GaIn3SbAs3 in R3m, +0.5% (0001) biaxial strain by MACE-MPA-0 (machine-learned potential) => mean atomic volume 29.9 Å³/atom
TiWTaN3 in Cm, uniaxial [010] strain of +0.5% by CHGNet 0.3.0 (machine-learned potential) => mean atomic volume 10.4 Å³/atom
InSbSe2Te in R3m by LDA => mean atomic volume 26.6 Å³/atom
GaAlN2O8 in C2, +0.8% biaxial strain in the (001) plane by GGA-PBE => mean atomic volume 11.2 Å³/atom